We ran a hydrogen-like model (on r2SCAN's band mass) on tellurium on the iodine site (Te_I) in SrCa2SbI3 [#123] (remark: a hydrogen-like estimate) and found that its defect's acceptor level, above the valence-band top is 0.04 eV and its defect's deepest level, from the nearer band edge is 0.04 eV.

When beryllium on the aluminum site (Be_Al) in Al3SbBr6 [#173] is calculated with r2SCAN+rVV10, against HSE06's band edges, the defect's acceptor level, above the valence-band top is 1.85 eV, the defect's deepest level, from the nearer band edge is 1.26 eV, the peak energy of the acceptor's emission is 0.17 eV and the defect's classical barrier to capture is 0.01 eV.

When lithium on the magnesium site (Li_Mg) in KMg3AsTe2 [#194] is calculated with r2SCAN, against HSE06's band edges, the defect's acceptor level, above the valence-band top is 0.64 eV, the defect's deepest level, from the nearer band edge is 0.64 eV, the peak energy of the acceptor's emission is 1.65 eV and the defect's classical barrier to capture is 2.44 eV.

When Si on V's site in AcVO4 [I41/amd] is calculated with r2SCAN, against HSE06's band edges, the defect's acceptor level, above the valence-band top is 1.77 eV and the defect's deepest level, from the nearer band edge is 1.77 eV.

We ran r2SCAN+rVV10, against HSE06's band edges on germanium on the arsenic site (Ge_As) in TlAgCd2As2Se6 [#121] and found that its defect's acceptor level, above the valence-band top is 0.55 eV and its defect's deepest level, from the nearer band edge is 0.55 eV.

We ran r2SCAN+rVV10, against HSE06's band edges on nitrogen on the oxygen site (N_O) in TiRuO3 [#148] and found that its defect's acceptor level, above the valence-band top is 0.95 eV, its defect's deepest level, from the nearer band edge is 0.67 eV, its peak energy of the acceptor's emission is 0.78 eV and its defect's classical barrier to capture is 0.87 eV.

When a hydrogen interstitial defect (H_i) in orthorhombic palladium diselenide is calculated with a hydrogen-like model (on r2SCAN+rVV10's band mass) (remark: a hydrogen-like estimate), the defect's acceptor level, above the valence-band top is 0.04 eV and the defect's deepest level, from the nearer band edge is 0.04 eV.

When vanadium on the aluminum site in Al5P3Te3 [#9] is calculated with r2SCAN, against HSE06's band edges, the defect's acceptor level, above the valence-band top is 1.03 eV and the defect's deepest level, from the nearer band edge is 0.25 eV.

We ran r2SCAN, against HSE06's band edges on a fluorine interstitial defect (F_i) in hafnon (hafnium(IV) silicate) and found that its defect's acceptor level, above the valence-band top is 2.35 eV and its defect's deepest level, from the nearer band edge is 2.35 eV.

We ran r2SCAN+rVV10, against HSE06's band edges on germanium on the arsenic site (Ge_As) in irarsite (IrAsS) [#198] and found that its defect's acceptor level, above the valence-band top is 0.21 eV, its defect's deepest level, from the nearer band edge is 0.21 eV, its peak energy of the acceptor's emission is 2.15 eV and its defect's classical barrier to capture is 15.00 eV.

We ran r2SCAN+rVV10, against HSE06's band edges on C on N's site in ZrSi2N4 [P-3m1] and found that its defect's acceptor level, above the valence-band top is 1.82 eV and its defect's deepest level, from the nearer band edge is 0.13 eV.

We ran r2SCAN, against HSE06's band edges on zinc on the gallium site (Zn_Ga) in NaAgGa2O4 [#7] and found that its defect's acceptor level, above the valence-band top is 1.28 eV and its defect's deepest level, from the nearer band edge is 1.28 eV.

We ran r2SCAN, against HSE06's band edges on Li on Zn's site in wurtzite ZnO [P63mc] and found that its defect's acceptor level, above the valence-band top is 0.36 eV and its defect's deepest level, from the nearer band edge is 0.36 eV.

We ran r2SCAN, against HSE06's band edges on a hydrogen interstitial defect (H_i) in orthorhombic yttrium molybdate [#60] and found that its defect's acceptor level, above the valence-band top is 4.80 eV and its formation energy of interstitial H⁺ at the valence-band top, from H2 gas is -2.39 eV.

We ran r2SCAN+rVV10, against HSE06's band edges on germanium on the arsenic site (Ge_As) in WZ aluminium arsenide and found that its defect's acceptor level, above the valence-band top is 0.26 eV, its defect's deepest level, from the nearer band edge is 0.26 eV, its peak energy of the acceptor's emission is 2.00 eV and its defect's classical barrier to capture is 7.00 eV.

When phosphorus on the sulfur site (P_S) in DyCuS2 [#166] is calculated with r2SCAN, against HSE06's band edges (remark: 4f levels left out), the defect's acceptor level, above the valence-band top is 1.08 eV and the defect's deepest level, from the nearer band edge is 1.08 eV.

When potassium on the strontium site (K_Sr) in Sr2GaTaO6 (strontium gallium tantalate) [#87] is calculated with r2SCAN, against HSE06's band edges, the defect's acceptor level, above the valence-band top is 0.64 eV and the defect's deepest level, from the nearer band edge is 0.64 eV.

When phosphorus on the sulfur site (P_S) in ZnBeS2 [#122] is calculated with r2SCAN, against HSE06's band edges, the defect's acceptor level, above the valence-band top is 1.34 eV, the defect's deepest level, from the nearer band edge is 1.34 eV, the peak energy of the acceptor's emission is 2.38 eV and the defect's classical barrier to capture is 3.33 eV.